Calculated properties

CrNbTe₂O₁₀ (space group P4, No. 75) by DFT-PBEsol -> density 5.224 g/cm³, mean distance to the nearest neighbour 1.814 Å, lattice constant c 3.916 Å, mean distance from the Te site to its 4 nearest neighbours 1.948 Å
ZrGa (space group Pnma, No. 62) by DFT-PBEsol -> density 7.092 g/cm³, mean distance to the nearest neighbour 2.662 Å, lattice constant a 7.305 Å, lattice constant b 3.792 Å, lattice constant c 5.442 Å, mean distance from the Ga site to its 9 nearest neighbours 2.784 Å
ordered Sr₀.₅Ca₀.₅TiO₃ (space group I4mm, No. 107) by DFT (r2SCAN) -> density 4.483 g/cm³, mean distance to the nearest neighbour 2.039 Å, lattice constant a 5.484 Å, lattice constant c 7.869 Å, mean distance from the Ca site to its 12 nearest neighbours 2.765 Å
Heusler MnRh2Sn (space group Fm-3m) by DFT-PBEsol -> density 10.55 g/cm³, mean distance to the nearest neighbour 2.687 Å, lattice constant a 6.205 Å, mean distance from the Sn site to its 8 nearest neighbours 2.687 Å [measured: a = 6.252 Å (L21, 298 K)]